Calculated properties

MEAM (force field) gives MnFeCoNi5 (space group Pmm2) ((001) biaxial strain, ε = +2.4%) an average volume per atom of 11.5 Å3/atom. WC gives rock-salt LaTe (space group Fm-3m) (remark: without LO-TO splitting) an ω_max(Γ) of 156 cm⁻¹. PBE predicts that manganese telluride (MnTe) (space group Fm-3m) (remark: not the ground state) has a spin polarization near the Fermi level of -35.70 % and a maximum local spin moment of 3.797 μB. In the lab, MnTe (NiAs type, P63/mmc) shows an ordered moment of 5 μB (for Mn). HSE06 predicts that wurtzite gallium arsenide ((0001) biaxial strain, ε = +0.75%) has a calculated energy gap of 1.22 eV. When unstrained GaAs (F-43m) is measured, the band gap is 1.43 eV (bulk). GW (G0W0 from PBE) predicts that Y2HfTiO7 (space group Cm) (-1% biaxial strain in the (010) plane) has a calculated direct band gap of 6.282 eV. PBEsol predicts that ScIrAs (space group P-62m) has an average volume per atom of 16.1 Å3/atom. PBEsol gives TlInAs2 (space group P4/mmm) a DOS near E_F (about ±0.2 eV) of 0.402 states/eV per atom and a mean Fermi speed of 7.934 10⁵ m/s. GFN1-xTB (tight binding) predicts that ordered Ga0.75Al0.25N (space group P3m1) (under biaxial strain of +3% in the (0001) plane, other dimensions fixed) has a ΔE vs. the undeformed cell of 15.84 meV atom⁻¹ and a mean in-plane stress (negative in compression) of 6.147 GPa.